First-principles data

Q: What does HSE06 give for the (100) surface of V8Au in I4/mmm (13.3 Å film) (remark: doubtful: a missing or small moment may come from starting with too little spin, or none)?
A: The work function φ is 3.77 eV.

Q: What does HISS give for the (11-20) surface of RhCu2Al3 in P-3m1 (8.4 Å film)?
A: The work function φ is 4.76 eV.

Task: estimate the r2SCAN result for a CoAg(11-20) slab in P3m1, No. 156 (film 4.0 angstroms in thickness).
Answer: work function φ 4.22 eV

Task: estimate the v2-sregTM result for a TlSe-type In0.5Ga0.5Se(100) slab (film 12.1 angstroms in thickness).
Answer: work function φ 5.12 eV

Q: What does AM05 give for a slab cut parallel to the (100) plane of Zr2Ge (thickness t ≈ 10 Å)?
A: The work function φ is 3.02 eV.

Q: What does r2SCAN+SOC give for a LaYAgAl(110) slab in P4mm, No. 99 (film 10.1 angstroms in thickness)?
A: The work function φ is 3.09 eV.

Task: estimate the LDA result for the (110) surface of MgRh2Si in Fm-3m (10.5 Å film).
Answer: work function φ 4.63 eV

Task: estimate the SOGGA result for a Ti2Ni2AlBi(110) slab in I-42d, No. 122 (film 8.3 angstroms in thickness).
Answer: work function φ 4.05 eV